According to PBE0-D3(BJ), the gas-phase reaction ZnCl2(NHMe2) → ZnCl2 + HNMe2 has a reactant Zn-N distance to the leaving group of 2.097 Å, a total Wiberg-Mayer bond order to the leaving ligand of 0.19, a relaxed bond stiffness (inverse compliance) of the bond being cleaved of 92 N/m, a q_Bader(leaving ligand) in the reactant of 0.14 e and an unrelaxed electronic dissociation energy of 139 kJ mol⁻¹.
According to PBE0-D3(BJ), the gas-phase reaction ZnCl2(NH2Me) → ZnCl2 + MeNH2 has a reactant Zn-N distance to the leaving group of 2.100 Å, a total Wiberg-Mayer bond order to the leaving ligand of 0.20, a relaxed bond stiffness (inverse compliance) of the bond being cleaved of 89 N/m, a q_Bader(leaving ligand) in the reactant of 0.14 e and an unrelaxed electronic dissociation energy of 133 kJ mol⁻¹.
According to PBE0-D3(BJ), the gas-phase reaction ZnCl(NCO) → ZnCl + NCO has a reactant Zn-N distance to the leaving group of 1.777 Å, a total Wiberg-Mayer bond order to the leaving ligand of 0.41, a relaxed bond stiffness (inverse compliance) of the bond being cleaved of 325 N/m, a q_Bader(leaving ligand) in the reactant of -0.64 e and an unrelaxed electronic dissociation energy of 423 kJ mol⁻¹.
At the PBE0-D3(BJ) level, the gas-phase reaction Zn(acac)2(NMe3) → Zn(acac)2 + NMe3 (acac: acetylacetonato) shows a reactant Zn-N distance to the leaving group of 2.146 Å, a total Wiberg-Mayer bond order to the leaving ligand of 0.15, a relaxed bond stiffness (inverse compliance) of the bond being cleaved of 75 N/m, a q_Bader(leaving ligand) in the reactant of 0.11 e and an unrelaxed electronic dissociation energy of 123 kJ mol⁻¹.
According to PBE0-D3(BJ), the gas-phase reaction ZnMe(NHMe) → ZnMe + NHMe has a reactant Zn-N distance to the leaving group of 1.801 Å, a total Wiberg-Mayer bond order to the leaving ligand of 0.50, a relaxed bond stiffness (inverse compliance) of the bond being cleaved of 352 N/m, a q_Bader(leaving ligand) in the reactant of -0.56 e and an unrelaxed electronic dissociation energy of 321 kJ mol⁻¹.